Ga2O3 in the amorphous phase, Ga atom (bonded to 5 O at 1.83 to 2.13 Å), defect-free, melt-quenched sample 1 by LAK on r2SCAN geometries (remark: such values missed their lab check; a learned potential made the glass) → gallium-71 quadrupolar coupling C_Q -18.0 MHz
TaSi2 in P6422, (10-12) surface, outer planes as cut: Si/Si2/Si/TaSi at depths of 0.0/0.5/0.9/1.3 Å by rev-vdW-DF2 (remark: not checked against measurements) → vacuum work function 5.09 eV [experiment: TaSi2 (P6222): work function = 4.71 eV (298 K)]
amorphous In-Ga-Zn oxide (In:Ga:Zn = 2:1:3), Zn atom (bonded to 4 O; 2.38 Å from the defect) at interstitial H (charge +1; as a hydroxyl; nearest metals Zn at 2.3 Å, Zn at 2.4 Å, Ga at 2.5 Å, In at 2.9 Å and In at 2.9 Å) by HSE06 on r2SCAN geometries (remark: such values missed their lab check; a learned potential made the glass) → C_Q(⁶⁷Zn) 28.4 MHz
O vacancy next to 2 substitutional N on 2 neighboring O sites, near the interface of amorphous Al2O3 on amorphous InGaZnO4, 1.2 angstroms inside the Al2O3 (amorphous) from interface 1 by HSE06 (remark: one site in one model; this method missed its lab check) → isotropic 14N hyperfine splitting constant of the atom bearing the most spin density, in the +4 charge state 38.8 MHz
monoclinic hafnium oxide, complex formed by a H interstitial and O-site C (H_i–C_O), charge +3, on the O site with 3 Hf at 2.04 to 2.14 Å, atom: Hf with 6 O at 2.04 to 2.17 Å and 1 C at 2.35 Å, 2.2 Å from the defect by PBEsol ΔSCF on r2SCAN geometries (remark: such values missed their lab check, which had only other elements; the frozen core may make Hf's shifts 10 to 20% too large) → Hf 4f core-level shift relative to the perfect crystal 0.67 eV
InGaZnO4 in the amorphous phase, Zn atom (bonded to 4 O; 3.83 Å from the defect) at an O vacancy holding two H (charge +2; as one H on metal and a hydroxyl; the missing O was bonded to 1 In, 1 Ga and 1 Zn; nearest metals Zn at 1.9 Å, Ga at 2.0 Å, In at 2.5 Å, Ga at 2.7 Å and Ga at 3.1 Å) by r2SCAN (remark: not checked against measurements; a learned potential made the glass; without the cell's charged background, about 0.2 eV higher per unit of positive charge; with the core hole its sign may differ) → ΔEB(Zn 1s, initial state) with respect to the pristine-film Zn average 0.00 eV, Zn 1s BE shift (initial state only, same atom, defective minus pristine) -0.01 eV
amorphous Si3N4 with surface densities of 4.3 NH2 and 4.3 NH per nm², reaction N-H* + MoO2Cl2 → N-MoO2Cl* + HCl at a full inhibitor layer of butylamine (bound by BuNH2 → C4H11N*; 1.7 per nm²), less one molecule per cell,, 1.16 nm² slab cell, gas phase at 10 Pa by transition-state theory on r2SCAN+rVV10 (remark: not checked against measurements; from a constrained structure, not a true saddle; its edge-sharing tetrahedra may be unusually reactive; one patch of a glass that a learned potential made; the products lie above the transition state; the slab has a lower form; with estimated vibrations) → Arrhenius activation energy of the reaction from the adsorbed state at 400 °C 0.59 eV, base-10 logarithm of the Arrhenius A factor for reaction from the adsorbed precursor state in s⁻¹ at 400 °C 13.2, decadic logarithm of the rate coefficient in s⁻¹ for reaction out of the adsorbed state at 400 °C 8.8, log10 of the fraction of impinging molecules that react at 400 °C 0.0
Al-doped Σ5 (310)[001] symmetric tilt grain boundary in fcc Cu, dopant on Cu site, 4.95 dopant atoms/nm² by PBEsol + Landauer transport (remark: the same calculation in r2SCAN missed its lab check on pure metals' clean boundaries; may not be converged) → impurity-induced excess boundary resistance (resistance × area) 0.038 fΩ m², Sharvin-corrected specific resistance 0.189 fΩ m², mean probability of electron backscattering at the interface 17.8 %, specific Landauer conductance (per unit area) 0.9430 ×10¹⁵ S/m²
amorphous HfF4, reaction Hf* + 4 F* + 4 Hacac(g) → Hf vacancy + Hf(acac)4(g) + 4 HF(g) at a top Hf atom (originally bonded to 6 F), 1.39 nm² cell by RPBE//r2SCAN+rVV10 (remark: r2SCAN+rVV10 missed its lab check on which materials etch; one site of one small amorphous model) → total reaction energy per atom removed 2.60 eV
Ti-substituted Pca2₁ ZrO2, 6.25% of cation sites, (111) film, -2% epitaxial strain, one Zr30Ti2O64 SQS supercell by r2SCAN+rVV10 → ECN of Ti 6.2, average first-shell bond length of Ti 2.017 Å, ECN of Zr 6.8, average first-shell bond length of Zr 2.130 Å, ECN of O 3.4, average first-shell bond length of O 2.120 Å
MoOCl4* → MoOCl3* + Cl* on Mo(321) precovered with 10.8 H/nm², lateral cell area: 1.11 nm² by harmonic transition-state theory on optB88-vdW//rev-vdW-DF2 (remark: the same calculation in rev-vdW-DF2 missed its lab check on clean surfaces' barriers; may be too fast, as any rise to the separated fragments isn't counted) → log10 of the probability of reaction per impinging gas molecule at 300 °C, provided the layer does not block it 0.0
CH3 adlayer on the Si-terminated MoSi2(112) surface (tetragonal phase), lateral cell area: 1.24 nm² by optB88-vdW//rev-vdW-DF2 (remark: not checked against measurements) → E_ads per adsorbate at 0.8 nm⁻² (average, negative = bound) -2.82 eV, E_ads per adsorbate at 3.2 nm⁻² (average, negative = bound) -2.74 eV, E_ads per adsorbate at 4.8 nm⁻² (average, negative = bound) -2.67 eV
(101)-oriented α-cristobalite SiO2 with 4.9 single surface silanol groups per square nanometer, etch step (*CH2)(*O)2SiF + HF(g) + HF(g) → (*CH2)(*O)SiF2 + *OH + HF(g) (HF breaking the Si-O back bond, with a second HF as the proton's relay; CH2 in place of one of the site's O neighbours), 1.63 nm² slab model by r2SCAN+rVV10 (remark: not checked against measurements) → pre-reaction coadsorption energy of the two molecules (negative values indicate binding) -1.40 eV, ΣE(isolated products) − ΣE(isolated reactants) 0.09 eV, ΔE on going from isolated reactants to isolated products at the preferred site among those tested -0.43 eV, reaction energy before product desorption (relative to isolated reactants) -0.47 eV
tetragonal BaRh2P2 in I4/mmm, r2SCAN-relaxed structure by r2SCAN + spin-orbit coupling → specific Sharvin conductance, (001) plane 0.420 ×10¹⁵ S/m², specific Sharvin conductance, (100) plane 0.559 ×10¹⁵ S/m², specific Sharvin conductance, (110) plane 0.595 ×10¹⁵ S/m², specific Sharvin conductance, (101) plane 0.557 ×10¹⁵ S/m², specific Sharvin conductance, (111) plane 0.592 ×10¹⁵ S/m²
O vacancy with added N near the amorphous HfO2/amorphous InGa3Zn2O8 interface, 0.7 angstroms inside the InGa3Zn2O8 (amorphous) from interface 1 by HSE06 (remark: one site in one model) → total spin magnetisation in charge state +1 0.00 μ_B, d_min of the N atom (bond to O, q = +1) 1.444 Å, IAO charge of the N atom, charge state +1 -0.77 e
amorphous SiCN:H dielectric whose H atomic fraction is 39% (represented by Si36N22C28H54), reaction Si-C + H2S → Si-SH + H-C of one molecule with one Si-C bond, for one 1.85 Å bond taken as typical, with C (coordinated to 1 H and 3 Si, at 106°, 110° and 116° to the bond) displaced from the attacked Si (coordinated to 1 H, 1 N and 2 C) by PBE0-D3(BJ) on r2SCAN+rVV10 geometries (remark: the glass is a bond-switching model) → calculated band gap at Γ of the host cell before the molecule is added 5.67 eV, calculated supercell band gap at Γ with the unreacted molecule nearby 5.67 eV, calculated HOMO–LUMO gap of the transition-state cell at Γ 4.91 eV, calculated Eg (supercell, Γ, product state) 5.70 eV
gas-phase abstraction Co(tmeda)Cl2 + H → Co(tmeda)Cl + HCl, tmeda: tetramethylethylenediamine by transition-state theory with Eckart tunneling on PBE0-D3(BJ)//ωB97X-D3(BJ) (remark: not checked against measurements; in ωB97M-V at 300 °C it's limited by collisions, so only an upper bound; overstated, as the saddle lies below the reactants) → log10 k_HPL at 100 °C (k in cm³/molecule/s) -8.7, log10 k_HPL at 200 °C (k in cm³/molecule/s) -8.6, log10 k_HPL at 300 °C (k in cm³/molecule/s) -8.6, log10 k_HPL at 400 °C (k in cm³/molecule/s) -8.6
chlorine-covered silicon (001) 2×1 surface, reaction SiCl2(g) + Cl* → SiCl3* (insertion in a surface bond) at a surface Si atom, lateral cell area of 2.36 nm² by transition-state theory on rev-vdW-DF2//r2SCAN+rVV10 (remark: not checked against measurements) → log₁₀ of the rate of crossing the barrier from the gas, per free site, in s⁻¹, at p = 1 Torr and T = 400 °C -0.4, log₁₀ of the rate of crossing the barrier from the gas, per free site, in s⁻¹, at p = 1 Torr and T = 600 °C 0.0, log₁₀ of the rate of crossing the barrier from the gas, per free site, in s⁻¹, at p = 1 Torr and T = 800 °C 0.3, log₁₀ of the rate of crossing the barrier from the gas, per free site, in s⁻¹, at p = 1 Torr and T = 1000 °C 0.6, lg(k/s⁻¹), adsorbed state → TS, at 400 °C 8.7, lg(k/s⁻¹), adsorbed state → TS, at 600 °C 9.3
gaseous As(SH)3, name: tris(sulfanyl)arsine by ωB97M-V//ωB97X-D3(BJ) → weight of S-centered 3p orbitals in the vertical-ionization hole orbital 74 %, weight of As-centered 4p orbitals in the vertical-ionization hole orbital 17 %, weight of As-centered 4s orbitals in the vertical-ionization hole orbital 8 %, root-mean-square radius of the orbital emptied on vertical ionisation 2.2 Å
BPSG with an atomic ratio B:P:Si = 3:2:14 (modeled as Si28B6P4O75), one HF molecule, at the bottleneck of one simulation cell, in a ring of 5 Si, 1 B, 1 P and 7 O atoms, centered 2.23 Å from the nearest atom of the unperturbed glass, shortest contact H–O 1.66 Å by r2SCAN+rVV10 (remark: the glass is a bond-switching model; for the intact gas, which may also react with the glass) → site-to-site jump distance across the barrier 3.9 Å, maximum host-atom displacement between the endpoints of the migration step 0.3 Å, single-hop migration barrier from the shallower site (coarser settings) 0.03 eV, energy barrier for that single jump from its lower-energy side at coarser settings 0.16 eV
the aqueous cleavage of the Si-N bond of Si(CH3)(OH)2-NHSiH3 (a cluster model of SiCN) by HF, 3 further explicit waters, etchant at 1 mol/L, associative path by DLPNO-CCSD(T)/CBS//B3LYP-D4 plus ωB97M-V/SMD solvation (remark: this method missed its lab check) → Gibbs free energy of association of the separated reactants into the reactant complex at 25 °C 37.5 kJ mol⁻¹, ΔG‡(TS1) vs. separated reactants (Si–F formation, 25 °C) 55.4 kJ mol⁻¹, free energy ΔG of the reaction intermediate referenced to infinitely separated reactants (adduct, 25 °C) -1.8 kJ mol⁻¹, relative free energy of TS2 at 25 °C (Si-N cleavage, separated reactants taken as zero) 6.6 kJ mol⁻¹, product-complex free energy at 25 °C, referenced to the free reactants -33.2 kJ mol⁻¹
a-Al2O3 (7.2 OH/nm²), tricarbonyl(cycloheptatriene)molybdenum adsorbed on a full inhibitor layer of (dimethylamino)trimethylsilane (bound by SiMe3(NMe2) + H* → SiC3H9* + C2H7N; 2.7 per nm²), less one molecule per cell,, slab cell with a surface area of 1.11 nm² by ωB97M-V//r2SCAN+rVV10 (remark: not checked against measurements; one patch of a glass that a learned potential made; the slab has a lower form) → molecular E_ads, negative for exothermic adsorption -1.10 eV
(110)-stacked superlattice of MgO and BeO, both in the sodium chloride structure, space group Pm, 7 then 1 cation planes repeated, no applied stress by r2SCAN+rVV10 (remark: not checked against measurements) → average bond length dav of Mg 2.090 Å, shortest Mg bond length 2.024 Å, ECoN(Mg) 5.9, maximum magnesium offset with respect to its site in the ideal structure 0.12 Å, average bond length dav of Be 1.585 Å, shortest Be bond length 1.575 Å
bare Ru(0001), tricarbonyl(trimethylenemethane)ruthenium adsorbed on a full inhibitor layer of acetic acid (bound by AcOH → C2H3O2* + ½ H2; 7.6 per nm²), less one molecule per cell,, 1.57 nm² cell by transition-state theory on optB88-vdW//r2SCAN+rVV10 (remark: not checked against measurements; the inhibitors move aside, over an unknown barrier; with estimated vibrations) → log10(k_des/s⁻¹) for molecular desorption at 150 °C 11.9, log10(k_des/s⁻¹) for molecular desorption at 250 °C 13.0
gaseous PdO⁺, quartet, cation of: palladium monoxide by r2SCAN-D4//ωB97X-D3(BJ) (remark: the doublet is spin-contaminated, so the true gap may differ much) → doublet–quartet electronic energy gap (ED − EQ) 0.41 eV
180° domain wall on (11-20) in R3c LiNb0.364Ta0.636O3, the Y wall, one random arrangement of 220 sites by r2SCAN+rVV10 → a-axis lattice constant of the single-domain state 5.116 Å, single-domain lattice constant c 13.79 Å
gas-phase dissociative ionization e⁻ + PHMe → PH + CH3⁺ + 2 e⁻ by B2GP-PLYP-D3(BJ)//ωB97X-D3(BJ) (remark: not checked against measurements) → thermochemical threshold Eth(0 K) 12.55 eV
Ta_Al substitution at the Σ5 (210)[001] STGB in Cu3Au-type Al3Sc, 0.89 solute atoms/nm² by r2SCAN + Landauer transport (remark: this method missed its lab check on pure metals' clean boundaries; may not be converged) → impurity-induced excess boundary resistance (resistance × area) 0.59 fΩ m², Sharvin-corrected specific resistance 2.13 fΩ m², mean probability of electron backscattering at the interface 55.1 %, specific Landauer conductance (per unit area) 0.2586 ×10¹⁵ S/m²
bare TiN(100), ordered monolayer of the carboxylic acid C5H10O2 (R-COOH → RCOO* + ½ H2, R = butyl) by rev-vdW-DF2 (remark: this kind of calculation missed its lab check) → grafting density giving the lowest per-molecule energy (of 3.2, 3.74 and 4.48) 4.48 molecules/nm²
rhombohedral YOF in R-3m, As on Y's site by DD-RSH-CAM → shortest As–O bond length, q = +2 1.67 Å, off-center displacement of As (charge state +2) 0.74 Å, shortest As–O bond length, q = 0 1.80 Å, off-center displacement of As (charge state 0) 0.43 Å, shortest As–O bond length, q = -2 1.86 Å, off-center displacement of As (charge state -2) 0.95 Å
NH2NH* dissociation to NH2N* + H* on the HfN(100) surface exposing both Hf and N by RPBE//rev-vdW-DF2 (remark: the program warned about an electronic state) → activation energy (Ea) relative to the adsorbed reactant state 1.92 eV
third transition state in the aqueous cleavage of the Si-N bond of Si(NH2)(OH)2-N(SiH3)2 (a cluster model of silicon nitride) by water, 3 further explicit waters, in pure water, associative path; at this point: Si-N breaks and H transfer by ωB97M-V/SMD//B3LYP-D4 → bond order (Wiberg) of the Si–N linkage to the departing fragment 0.34, IAO atomic charge at the Si centre 1.83 e, IAO atomic charge on the departing N atom -1.12 e